CsPbPuS3 (P21/m) by r2SCAN+rVV10 -> hole effective density of states (Nv) at 300 K 8.1e+19 per cm³, energy separation to the next valence band of the same spin 0.19 eV, splitting between the highest spin-up and highest spin-down valence states 1.53 eV
tetragonal ScZr₂Pd₂ (P4/mbm, #127) by r2SCAN -> Im ε_inter at ħω = 3 eV 10, Im ε_inter at ħω = 5 eV 8.0
orthorhombic La₃Cu₃Ga₈ (Immm, #71) by r2SCAN -> enthalpy of formation -0.5 eV per atom
monoclinic Ba₂GaSi (P2₁/m, #11) by r2SCAN -> Vzz(Ga) 3.64 ×10²¹ V/m², gallium electric field gradient (EFG) asymmetry parameter 0.83, abs(CQ) for Ga 15.1 MHz, Ga NQR frequency ν_NQR (highest line) 8.35 MHz, Vzz(Si) -1.59 ×10²¹ V/m², silicon electric field gradient (EFG) asymmetry parameter 0.86